{"compound": "Be2Si2P3Bi", "space_group": "C2, no. 5", "method": "DFT-PBEsol", "Hill shear modulus [GPa]": 57.11, "isotropic Young's modulus in the Voigt–Reuss–Hill (VRH) scheme [GPa]": 139.4, "Poisson's ratio (Voigt–Reuss–Hill average)": 0.220, "longitudinal wave velocity of the polycrystalline aggregate [km/s]": 6.167, "polycrystalline shear wave velocity [km/s]": 3.694}
{"compound": "GaVO4", "space_group": "P2/c, no. 13", "method": "RS-DDH", "calculated minimum direct band gap [eV]": 2.683, "median optical transition energy E_med [eV]": 5.949}